Calculated properties

Task: estimate the PBEsol result for orthorhombic La2TiO5 ((001) biaxial strain, ε = +2%).
Answer: longest La–X distance (X = first-shell neighbor) 2.569 angstrom and ε⊥ (normal to the (001) plane) -2.465 %